First-principles data

With DFT-r2SCAN, we obtain for tetragonal As4 Ga2 Mg1 Si1 [I$\bar{4}$2m, No. 121] (temperature: 600 K) a frequency below which heat is carried in 100 nm grains (50%) of 65 cm-1 and a frequency below which heat is carried in 100 nm grains (90%) of 151 cm-1.

With DFT-r2SCAN, we obtain for Ba3B6O11(OH)2 [Pc] (remark: signs depend on the cell's orientation) an ions' part of the Pockels coefficient (r31) of -0.52 pm/V, an ions' part of the Pockels coefficient (r53) of -0.52 pm/V, an ions' part of the Pockels coefficient (r33) of -0.39 pm/V, an ions' part of the Pockels coefficient (r42) of 0.45 pm/V, an ions' part of the Pockels coefficient (r21) of 0.31 pm/V and an ions' part of the Pockels coefficient (r11) of 0.00 pm/V.